Calculated properties

| compound | case | functional | remark | ¹⁷O quadrupole coupling C_Q (eQV_zz/h) [MHz] |
|---|---|---|---|---|
| InGaZnO4 in the amorphous phase | O atom (bonded to 3 In; 3.23 Å from the defect) at an O vacancy holding one H (charge +1; as H on metal; the missing O was bonded to 1 In, 1 Ga and 1 Zn; nearest metals Ga at 2.0 Å, Zn at 2.0 Å, In at 2.5 Å, Zn at 3.2 Å and In at 3.4 Å) | HSE06 on r2SCAN geometries | such values missed their lab check; a learned potential made the glass | 5.38 |